Crystal  Space group  System  Functional  Remark  Result
rutile germanium oxide  P4₂/mnm  point defect Tc_Ge, in its lowest form at each charge  DFT-HSE06  not checked against measurements  ΔV_rel (q = +2, EF = EV) 5.0 Å3; relaxation volume for q = +2, EF at the CBM 21.9 Å3
gallium(III) arsenide  -  nearest-neighbor S_As–Ga_As pair, in its lowest form at each charge  DFT-r2SCAN  -  ΔV_rel (q = -1, EF = EV) 1.9 Å3; relaxation volume for q = -1, EF at the CBM -15.9 Å3; minimum dE_f/dε over defect orientations for biaxial tensile strain in the (001) plane, q = -1, EF at the VBM -13 meV/%; maximum dE_f/dε over defect orientations for biaxial tensile strain in the (001) plane, q = -1, EF at the VBM -2 meV/%; dE_f/dε for uniaxial stress ∥ [110] (ε > 0 in tension, q = -1, EF = E_VBM, min. over orientations) -10 meV/%; max ∂E_form/∂ε for [110] uniaxial stress, tension positive, maximum taken over orientations, charge state q = -1, εF = VBM 1 meV/%